HSE06 on r2SCAN geometries predicts that an O atom (bonded to 1 In and 2 Ga; 3.68 Å from the defect) at an O vacancy (charge +2; the missing O was bonded to 1 In and 2 Zn; nearest metals Zn at 1.9 Å, Zn at 2.3 Å, In at 2.4 Å, Zn at 3.3 Å and In at 3.3 Å) in amorphous InGaZnO4 generated with a cooling rate of 270 K/ps (remark: such values missed their lab check; a learned potential made the glass) has a quadrupole coupling C_Q of ¹⁷O of 4.95 MHz.